When NiCl$_2$ (space group C2/m, monoclinic) is calculated with rVV10 (remark: not the ground state), the magnetic moment is 0.00 μB per atom.

When HfFe (space group P$\bar{6}$m2, hexagonal) is calculated with LDA, the magnetic moment is 0.00 μB per atom.